Calculated properties

When Hf<sub>0.5</sub>Zr<sub>0.5</sub>O<sub>2</sub> (polar orthorhombic Pca2₁) doped with Y on 12.5% of the cation sublattice and charge-balanced by vacancies on 3.12% of O sites (polar-phase (001) in-plane lattice, ε<sub>∥</sub> = 0%, this phase in its lowest-energy epitaxial orientation, single quasirandom Hf<sub>14</sub>Zr<sub>14</sub>Y<sub>4</sub>O<sub>62</sub> supercell) is calculated with r2SCAN+rVV10, the effective coordination number of Y is 6.8, the mean bond length of Y is 2.287 Å, the effective coordination number of Hf is 6.5, the mean bond length of Hf is 2.121 Å, the effective coordination number of Zr is 6.6 and the mean bond length of Zr is 2.143 Å.
When the antipolar Pbca polymorph of HfO<sub>2</sub> containing 3.12% yttrium in its cation sublattice and 1.56% hydrogen in its anion sublattice (fully relaxed, single Hf<sub>31</sub>YO<sub>63</sub>H SQS) is calculated with r2SCAN+rVV10, the effective coordination number of Y is 6.9, the mean bond length of Y is 2.247 Å, the effective coordination number of Hf is 6.9, the mean bond length of Hf is 2.133 Å, the effective coordination number of O is 3.5 and the mean bond length of O is 2.133 Å.
When yttrium and tungsten co-doped tetragonal-phase HfO<sub>2</sub> (P42/nmc), at 12.5% and 6.25% of cation sites, respectively (fully relaxed, single Hf<sub>26</sub>Y<sub>4</sub>W<sub>2</sub>O<sub>64</sub> SQS) is calculated with r2SCAN+rVV10 (remark: the tetragonal cell is distorted, and is tetragonal only on average), the effective coordination number of Y is 7.5, the mean bond length of Y is 2.305 Å, the effective coordination number of Hf is 6.7, the mean bond length of Hf is 2.139 Å, the effective coordination number of W is 5.1 and the mean bond length of W is 1.874 Å.